α-quartz silicon dioxide, substitutional F impurity at the O site, net spin moment: 1 μB for charge 0, 0 μB for charge -1, metastable defect configuration for charge -1 / DD-r²SCAN (remark: one charge is never the lowest (negative U)) / configuration coordinate displacement ΔQ for the 0/-1 transition 2.79 amu^½ Å / ΔR_max between charge states 0 and -1 0.26 angstrom
ZrO2 in the polar orthorhombic Pca2₁ phase with La on 6.25% of the cation sublattice, layered by filling adjacent cation planes ⊥ b in turn, and charge-compensating vacancies on 1.56% of O sites, Zr30La2O63 periodic cell, no epitaxial constraint, relaxed lattice / LDA (remark: not checked against measurements) / Hill-averaged bulk modulus 212 GPa / Hill shear modulus, G_H 98 GPa
amorphous InGaZnO4 with 6.9 OH per nm², band of the O-H stretch of weakly hydrogen-bonded OH bonded to Ga (one mode per cell), 1.2 nm² cell / r²SCAN+rVV10 (remark: such values missed their lab check in r2SCAN+rVV10; one small patch, and a learned potential made the glass) / harmonic frequency 3682 1/cm / harmonic frequency with H replaced by D 2681 1/cm
hydroxylated monoclinic ZrO2(-111), with 4.5 bridging OH per nm², band of the O-H stretch of OH bonded to two Zr (the lower in wavenumber of 2 such; one mode per cell) at the reacting site after the step O-H* + HfCl4 → O-HfCl3* + HCl, 1.3 nm² cell / r²SCAN+rVV10 (remark: the product may have lower forms) / mean length of the bonds involved in the stretch 0.968 angstrom / Cartesian harmonic force constant k coupling the two atoms along their bond 47.2 eV/Å²